First-principles data

V_Si near the 4H-SiC/SiO2 interface, SiO2 on both polar faces, 3.8 Å into the 4H-SiC from interface 2, the C face, (000-1), of 4H-SiC against SiO2, at a site bonded to 4 C by HSE06 (remark: one site in one model; this method missed its lab check) => effective correlation energy U (charge -2) 0.49 eV, effective correlation energy U (charge -3) 0.52 eV
interstitial H near the interface of SiO2 on Si0.75Ge0.25(110) strained to Si, 8.5 Å into the Si0.75Ge0.25 from interface 2, bonded to 2 Si at charge +1, bonded to 1 Si at charge -1 by TASK (remark: one site in one model; the same calculation in HSE06 missed its lab check) => effective correlation energy U (charge 0) -0.50 eV
H_i close to the Si(001)–Si4O5N2 boundary, 1.9 Å into the amorphous Si4O5N2 from interface 2, bonded to 1 N at charge +1, bonded to 1 Si at charge -1 by HSE06 (remark: one site in one model; its depth differs with its charge; this method missed its lab check) => effective correlation energy U (charge 0) -0.71 eV
O vacancy near where Al2O3 meets the (0001) face of 4H-SiC, 2.9 Å into the amorphous Al2O3 from interface 1, the Si face, (0001), of 4H-SiC against Al2O3, at a site bonded to 3 Al by TASK (remark: one site in one model; includes a wider rearrangement of the stack; not converged with the cell's size; a lower structure may be missing; the same calculation in HSE06 missed its lab check) => effective correlation energy U (charge +1) -1.40 eV
(O2)_i in amorphous In–Ga–Zn–O (In:Ga:Zn = 1:3:2), at a site beside a void where it rests at charge 0 as a triplet O2 molecule, with O bonded to no metal, and O bonded to no metal by DD-PBE0 (remark: a learned potential made the glass; not checked against measurements, and a related check on crystals missed; one site in one model) => effective correlation energy U 0.29 eV
interstitial oxygen in amorphous indium gallium zinc oxide (In:Ga:Zn = 5:1:3), at a site where it rests at charge 0 as a peroxide ion, with O bonded to In at 2.15 Å, In at 2.15 Å, Ga at 2.33 Å, and O bonded to Ga at 1.91 Å, In at 2.51 Å by DD-PBE0 (remark: a learned potential made the glass; not checked against measurements, and a related check on crystals missed; a single hole may be bound too weakly; one site in one model) => effective correlation energy U -0.61 eV
single N-for-O substitution in amorphous-phase InGaZnO4, mean over 3 sites with 1 In + 2 Ga + 1 Zn around the replaced O by HSE06 (remark: a learned potential made the glass; not checked against measurements, and a related check on crystals missed; a single hole may be bound too weakly) => effective correlation energy U -0.35 eV
interstitial hydrogen near the Si(001)/SiO2 interface (model 2), 7.3 Å into the Si from interface 1, bonded to 2 Si at charge +1, bonded to 1 Si at charge -1 by r²SCAN (remark: one site in one model; its depth differs with its charge; the same calculation in HSE06 missed its lab check) => effective correlation energy U (charge 0) -0.13 eV